{"compound": "4L GaS (AbbA BccB CbbC AccA stacking)", "system": "stacking sequence read from the bottom up, capital letters denote anions", "method": "optB86b-vdW", "remark": "not checked against measurements", "electrostatic potential offset of layer 2 relative to layer 1 (averaged over each layer's atoms, layers labelled from the bottom) [mV]": -7.3, "electrostatic potential offset of layer 3 relative to layer 2 (averaged over each layer's atoms, layers labelled from the bottom) [mV]": 0.0, "electrostatic potential offset of layer 4 relative to layer 3 (averaged over each layer's atoms, layers labelled from the bottom) [mV]": 7.4}